When the (110) surface of Ta5Cu (C2/m) (12.8 Å film) is calculated with HSE12s, the vacuum work function is 3.84 eV.
We ran MS1 on Heusler NbNi₂Ga(110) surface (#225) (6.3 Å thick layer) and found that its vacuum work function is 4.34 eV.
We ran HISS on V₃W₂Mo₃(100) surface (#71) (7.7 Å thick layer) and found that its vacuum work function is 3.90 eV.
When a sheet of ZrSe₅ (#63) (2 layers thick) is calculated with rev-vdW-DF2, the vacuum work function is 5.22 eV.
When MgVCo₂(110) surface (#123) (4.0 Å thick layer) is calculated with DFT (PBEsol), the vacuum work function is 4.24 eV.
When RhIn₂(111) surface (#225) (14.5 Å thick layer) is calculated with HISS, the vacuum work function is 4.04 eV.
We ran DFT (r2SCAN) on a (11-20) film of WMoGe2 (about 10 Å thick) and found that its vacuum work function is 4.46 eV.
We ran hybrid DFT (HSE06) on the (001) surface of CaIr4Si2 (P42/mnm) (3.8 Å film) and found that its vacuum work function is 4.44 eV.